DFT (PBE) predicts that Mn2SSe [No. 21] has an a of 5.570 Å, a lattice constant b of 5.668 Å, a lattice parameter c of 5.667 Å, a density of 4.101 g/cm^3 and an average nearest-neighbor distance ⟨d_NN⟩ of 2.410 Å.
SevenNet-l3i5 (machine-learned potential) gives MgCdZnO3 [P1] (P1 order with 69% unlike pairs) a Voigt–Reuss–Hill shear modulus of 32.58 GPa, a VRH Young's modulus of 88.94 GPa, a frequency of the highest optical mode at Γ in the computed cell of 539.9 cm^-1, a total energy with respect to the Cm configuration with 50% unlike-atom pairs of -18.80 meV atom⁻¹, an isotropic Poisson ratio (VRH) of 0.365 and a longitudinal acoustic velocity (polycrystalline average) of 5.520 km s⁻¹.
optB88-vdW predicts that the copper zinc oxide CuZnO2 [No. 115] (remark: doubtful) has a mean atomic volume of 12.0 Å³/atom.
DFT (PBEsol) gives SnSiO4 [No. 3] an average electron effective mass of 0.47 m₀.
MACE-MPA-0 (machine-learned potential) gives NaSbTe2 [No. 166] a mean atomic volume of 32.4 Å³/atom.
PBE+D3 gives the indium gallium oxide InGaO3 [No. 8] (remark: doubtful) a directional harmonic mean hole mass ⟨1/m_h*⟩⁻¹ of 2.392 m₀.
MACE-MPA-0+D3(BJ) (machine-learned potential) predicts that t-HfO2 has an E − E_fluorite of -18.75 meV atom⁻¹.
DFT (PBEsol) predicts that AlInGa2O6 [R3] (remark: doubtful: it includes the strain energy of another functional's geometry) has a formation energy from the elements of -2.11 eV per atom.